SrAu6Ga (R-3m) | r2SCAN | shear modulus G: 13.9 GPa | Young modulus: 39.8 GPa | transverse contraction ratio: 0.43 | density: 12.7 g cm⁻³ | bulk modulus (K): 90.4 GPa | universal elastic anisotropy index: 10
FrLuCuS3 (Cmcm) | HSE06 | maximum magnitude of the atomic-sphere moment μ(Cu): 0.46 Bohr magnetons | maximum magnitude of the atomic-sphere moment μ(S): 0.14 Bohr magnetons
Cd2Na2SSe2 (C2/m, #12) | r²SCAN+rVV10 | E above hull: 51 meV per atom | cohesive energy: 2.86 eV per atom | density: 4.18 g cm⁻³
Cs3PaSc2Se6 (C2/m, #12) | r²SCAN+rVV10 | Pa-site μ_spin magnitude (incl. SOC): 0.95 Bohr magnetons
Rb2HgSnTe4 (I-42m) | r²SCAN+rVV10 | per-atom electron population of the occupied Sn(5p) states: 2.3 | per-atom electron population of the occupied Te(5s) states: 1.8 | normalized first moment of the occupied Te 5s projected density of states about the VBM: -10.26 eV | per-atom electron population of the occupied Te(5p) states: 4.7 | normalized first moment of the occupied Te 5p projected density of states about the VBM: -1.48 eV
CeNpO2Te (I4mm, #107) | r2SCAN | electron effective mass m*: 3.50 m0
Bi2OSc4 (I4/mmm, #139) | r2SCAN | spectral position of the reflectivity minimum: 600 nm | reflectance at the dip minimum: 30 %
Ba2Cu3ErO6 (P4/mmm, #123) | r2SCAN | in-plane (ab) hole effective mass: 2.1 m0